Within r²SCAN+rVV10, nickel bismuth sulfide (Ni2BiS) (I4/mmm) is found to have an energy of formation of -0.20 eV per atom.

rhombohedral Bi2Te3 (R-3m) (no spin) was studied in r²SCAN+rVV10, where its energy of formation equals -0.27 eV per atom. Measurements on Bi2Te3 (R-3m) find a formation enthalpy of -77.4 kJ/mol, or -0.16 eV/atom (298 K).

Within DFT (r2SCAN), FeN (iron mononitride) (F-43m) is found to have an energy of formation of -0.15 eV per atom.

TlGa15Ge8S8 (C2) was studied in r²SCANh, where its energy of formation equals -0.36 eV per atom.

Within DFT (r2SCAN), indium gallium nitride (InGa7N8) (Cm) is found to have an energy of formation of -0.55 eV per atom.

barium niobium oxide (Ba9Nb10O30) (P-1) was studied in hybrid DFT (HSE06), where its energy of formation equals -2.92 eV per atom.

Within r²SCAN+U+rVV10, InMoO3 (P21/m) is found to have an energy of formation of -1.78 eV per atom.

cesium calcium iron phosphide (CsCaFe4P4) (P4/mmm) was studied in DFT (r2SCAN), where its energy of formation equals -0.61 eV per atom.

sodium calcium aluminum phosphide (Na3Ca3AlP4) (P63mc) was studied in DFT (r2SCAN), where its energy of formation equals -1.03 eV per atom.

Within r²SCAN+rVV10, AlGeSe (R-3m) is found to have an energy of formation of -0.57 eV per atom.

Within hybrid DFT (HSE06), farringtonite magnesium phosphate (P21/c) is found to have an energy of formation of -2.75 eV per atom. As measured, Mg3(PO4)2 (P21/c) has a formation enthalpy of -3.0142 eV/atom (298 K).

strontium lanthanum selenide (SrLa2Se4) (I-42d) was studied in r²SCAN+rVV10, where its energy of formation equals -2.38 eV per atom.

Li2GeVO5 (P4/nmm) was studied in DFT (r2SCAN), where its energy of formation equals -2.31 eV per atom.

Within DFT (r2SCAN), Ta3In intermetallic (Fm-3m) is found to have an energy of formation of 0.16 eV per atom.

vanadium sulfide (V5S4) (I4/m) was studied in DFT (PBEsol), where its energy of formation equals -1.05 eV per atom.

Within DFT (r2SCAN), 1T-tantalum carbosulfide is found to have an energy of formation of -1.06 eV per atom.